Calculated properties

the gas-phase dissociation GeCl(NMe2) → Ge(NMe2) + Cl was studied in CCSD(T)//ωB97X-D3(BJ) (remark: not checked against measurements), where its dissociation energy at 0 K equals 4.16 eV.

Within B2GP-PLYP-D3(BJ)//ωB97X-D3(BJ), GaFI → GaI + F (gas phase) (remark: not checked against measurements) is found to have a dissociation energy at 0 K of 3.27 eV.

the removal of CO from gaseous Fe(CO)$_3$(PH$_3$) to leave Fe(CO)$_2$(PH$_3$) was studied in ωB97M-V//ωB97X-D3(BJ) (remark: not checked against measurements; a ground state's spin is unsure), where its dissociation energy at 0 K equals 1.40 eV.

the gas-phase dissociation Hf(NH2)(NMe2)3 → Hf(NMe2)3 + NH2 was studied in B2GP-PLYP-D3(BJ)//ωB97X-D3(BJ) (remark: not checked against measurements), where its dissociation energy at 0 K equals 4.63 eV.

Within CCSD(T)//ωB97X-D3(BJ), the gas-phase dissociation TiCl2(NH3) → TiCl2 + NH3 (remark: not checked against measurements) is found to have a dissociation energy at 0 K of 1.28 eV.

the gas-phase dissociation SiCl2(NHtBu) → SiCl(NHtBu) + Cl was studied in B2GP-PLYP-D3(BJ)//ωB97X-D3(BJ) (remark: not checked against measurements), where its dissociation energy at 0 K equals 2.69 eV.

Within ωB97M-V//ωB97X-D3(BJ), NbOBr$_3$ → NbBr$_3$ + O (gas phase) (remark: not checked against measurements; unsure, as CCSD(T) disagrees) is found to have a dissociation energy at 0 K of 7.27 eV.

the removal of CO from gaseous Rh(CO)$_4$ to leave Rh(CO)$_3$ was studied in PBE0-D3(BJ)//ωB97X-D3(BJ) (remark: not checked against measurements), where its dissociation energy at 0 K equals 1.05 eV.